First-principles data

| Compound | Space group | System | Method | Remark | Substitution energy E_sub [eV] |
|---|---|---|---|---|---|
| Rb4AuICl2 | P2/m | Cl-site S (site 2 of 2), 1 out of 8 | PBEsol | - | 3.4 |
| W2Rh9Zn | P4/mmm | In substituting for Zn, 1 in 4 | PBEsol | - | -0.2 |
| MgZn5S4Se2 | P3m1 | Se-site I (next to 3 Mg and 1 Zn), 1 out of 6 | vdW-DF2 | doubtful: it includes the strain energy of another functional's geometry | 1.6 |
| Co2AlSi2 | P-3m1 | Al-site Li, 1 out of 6 | PBEsol | - | 1.0 |
| CaCu2AlS4 | I-42m | Ga substituting for Al, 1 in 4 | HSE06 | doubtful: it includes the strain energy of another functional's geometry | 1.0 |
| Ba2SnBi2 | Cc | Ba-site La (7-fold site), 1 out of 12 | r2SCAN | - | 0.5 |
| Ta4V2Si5 | C2/c | As substituting for Si (next to 3 Si, 5 Ta and 2 V), 1 in 20 | SevenNet-0 (machine-learned potential) | - | 0.0 |
| ZrTi2Te6 | P-31m | Ti-site Ta, 1 out of 6 | rev-vdW-DF2 | - | 1.2 |
| L12 TiAl3 | Pm-3m | Ti-site Sn, 1 out of 8 | HSE06 | - | 3.5 |
| SrScPt2In | I-4m2 | In-site Mg, 1 out of 5 | MACE-MPA-0 (machine-learned potential) | - | -0.1 |
| ZrFeCo4 | F-43m | Fe-site Pt, 1 out of 4 | r²SCAN+rVV10 | - | -1.2 |
| Y2FePt3Si4 | C222 | Y-site La, 1 out of 6 | r2SCAN | - | 0.2 |
| Ti3Si5C8 | Cm | Si-site P (site 5 of 5), 1 out of 10 | HSE06 | doubtful: it includes the strain energy of another functional's geometry | 1.1 |
| MgW2O6 | Pmn2_1 | Mg-site Sr, 1 out of 4 | WC | doubtful: it includes the strain energy of another functional's geometry | -1.6 |
| ordered PbSe0.25Te0.75 | Pmmm | Pb-site Bi (site 2 of 3), 1 out of 16 | mBEEF | doubtful: it includes the strain energy of another functional's geometry | 1.0 |
| ordered Mg0.125Cd0.125Zn0.75S | P-42m | Zn-site Bi (site 1 of 3), 1 out of 12 | PBEsol | - | 3.2 |